Computed values

W(110) + 3.5 F nm⁻² (terrace), etch step *WF2 + *F → WF3(g) (the W is an adatom, and takes F from the terrace), 1.13 nm² cell by transition-state theory on r2SCAN+rVV10 (remark: not checked against measurements; a higher saddle may lie on the way; a lower path may exist; the products lie above the transition state) → log10 of the rate constant of crossing the barrier in s⁻¹ (25 °C) -5.8, log10 of the rate constant of crossing the barrier in s⁻¹ (250 °C) 2.3, log10 of the rate constant of crossing the barrier in s⁻¹ (600 °C) 6.6
the gas-phase reaction SiF2I2 → SiF2I + I by optB88-vdW//PBE0-D3(BJ) → reaction enthalpy at 298 K 285.4 kJ/mol
InGaZnO4 (R3m) with Si on 25% of the Ga sites (3.1×10²¹ cm⁻³), crystal with Ga and Zn in separate layers, periodic array of neutral dopants, at the undoped r2SCAN lattice, no spin-orbit coupling by HSE06 on r2SCAN geometries (remark: not checked against measurements) → Fermi level above the conduction band edge (undoped host with as many electrons in rigid bands) 2.006 eV, density of states at the Fermi level (undoped host with as many electrons in rigid bands) 3.2e+21 per eV per cm³
aqueous-phase TiF₃-NH₂, before any attack on the bond shown by the dash by ωB97M-V/SMD//B3LYP-D4 → Ti-N Wiberg bond order (bond to the leaving group) 1.2, intrinsic atomic orbital charge on the central Ti 1.67 e, intrinsic atomic orbital charge on the leaving N -0.86 e, HOMO energy -10.510 eV, LUMO energy (may be a diffuse state) 0.064 eV
Hf single atom on pristine GaSe monolayer, free-standing, where it lands by r2SCAN+rVV10 → Bader charge of Hf 0.94 e, Hirshfeld moment of Hf 2.13 μB, net spin moment 2 μB, shortest Hf-Se distance 2.61 Å
gas-phase reaction WF5 → WF4 + F by CCSD(T)//PBE0-D3(BJ) → reaction enthalpy at 298 K 437.4 kJ/mol
amorphous phase of InGaZnO₄ (3 K/ps quench), In atom (with a share of the trapped electrons; neighbours O at 2.15, 2.21, 2.22, 2.28 and 2.59 Å; nearest metal In at 2.96 Å; 1.9 Å from the defect) at an O vacancy (charge 0; the missing O was bonded to 2 In and 1 Zn; nearest metals In at 1.8 Å, In at 1.9 Å, Zn at 2.0 Å, Ga at 3.0 Å and Zn at 3.4 Å) by LAK ΔSCF on r2SCAN geometries (remark: not checked against measurements; a learned potential made the glass) → core-level In 3d binding-energy shift (relative to its element's mean in the defect-free film) -0.08 eV
β-Si₃N₄(0001) precovered with 6.0 F/nm² and 6.0 NH/nm², with 2.7 N/nm² each then replaced by 3 F, reaction N(surface) + 3/2 F2(g) → 3 F(surface) + 1/2 N2(g), 1.50 nm² cell by RPBE//r2SCAN+rVV10 (remark: not checked against measurements; a rebuilt layer, which a real surface needn't reach; this coverage is unstable against its neighbours, or a lower structure was missed) → mean reaction energy (from zero up to this coverage) -9.06 eV
α-cristobalite SiO2(101) with 4.9 single silanols per nm², C atom (in CHCl2HfO2; bonded to H and 2 O) of the adsorbed product of the step O-HfCl3* + HCOOH → O-HfCl2(O2CH)* + HCl (earlier: HfCl4 binds at O-H and loses Cl as HCl), coverage 0.61 per nm² by r2SCAN ΔSCF on r2SCAN+rVV10 geometries (remark: not checked against measurements; the product may have lower forms; less sure, as electrons probably drifted into a level that the hole pulls down) → core-level C 1s binding-energy shift (relative to C bonded to H and 2 O in gaseous HCOOH) -0.62 eV, final-state (screening) part of the C 1s shift (relative to C bonded to H and 2 O in gaseous HCOOH) -1.50 eV
the reaction Al(Me-amd)(C2H5)2* → Al(C2H5)2* + Me-amd* on Al/Sc-terminated Al3Sc(111), Me-amd: N,N'-dimethylacetamidinate by harmonic transition-state theory on RPBE//rev-vdW-DF2 → log10 of the backward rate constant in s⁻¹ (300 °C, per site at unit coverages) 10.1, log10 of the reaction probability per collision from the gas (300 °C) -13.5
gas-phase reaction H2O + SiF(OSiH3)3 → HF + Si(OH)(OSiH3)3, second reactant: a molecular model of a fluoride; surface modeled: silica by CCSD(T)//ωB97X-D3(BJ) (remark: not checked against measurements) → activation enthalpy at 298 K (from separated reactants, singlet path) 112.4 kJ/mol
bare ruthenium(0001), reaction [C11H19O2]* + Hf(NMe2)4 → NMe2* + [C11H19O2]Hf(NMe2)3* (Hf(NMe2)4 = tetrakis(dimethylamido)hafnium) at a full inhibitor layer of 2,2,6,6-tetramethyl-3,5-heptanedione (enol) (bound by Hthd → C11H19O2* + ½ H2; 1.9 per nm²), 1.57 nm² cell by rev-vdW-DF2//r2SCAN+rVV10 (remark: not checked against measurements; from a constrained structure, not a true saddle) → transition-state energy (relative to the separated reactants) 2.98 eV, activation barrier (from the adsorbed state) 3.55 eV
silicon (Fd3̄m), ordered alloy with Se on 1 of 16 Si sites, neutral Si15Se cell of symmetry F-43m, in tension along [111], other stresses relaxed by r2SCAN meta-GGA (remark: the structure may change to another form before the highest stress) → strain energy (at 15% tensile strain) 156.5 meV/atom, strain energy (at 17.5% tensile strain) 205.8 meV/atom, strain energy (at 18.8% tensile strain) 230.7 meV/atom, strain energy (at 20% tensile strain) 254.8 meV/atom
N_O defect in a-Ga-Zn-O (Ga/Zn = 1/5), at an O site originally bonded to Ga at 1.82 Å, Zn at 1.96 Å, Zn at 2.02 Å, Zn at 2.38 Å by HISS (remark: a learned potential made the glass; not checked against measurements, and a related check on crystals missed; a single hole may be bound too weakly; one site in one model) → effective correlation energy U 0.70 eV
SrAuSi₃ (I4mm), r2SCAN structure by r2SCAN + Boltzmann transport with a constant mean free path (remark: this method missed its lab check; so anisotropic that a polycrystal's value can lie far from the mean) → apparent carrier density from the size of the mean Hall coefficient at 295 K 0.797 ×10²² cm⁻³, Hall mobility at 295 K per nm of mean free path 4.30 cm²/(V s)
substitutional Ta at the Ti site 4.2 Å below the Al-terminated γ-TiAl(110) surface, indices of the four-atom cell by RPBE on rescaled rev-vdW-DF2 geometries (remark: the same calculation in rev-vdW-DF2 missed its lab check on pure metals) → substitution energy (Ta taken from solid Ta, Ti returned to solid Ti) 0.28 eV